First-principles data

compound	space group	functional	net magnetic moment [μB/atom]
RhGeTe	P2$_1$/c	r2SCAN meta-GGA	0.00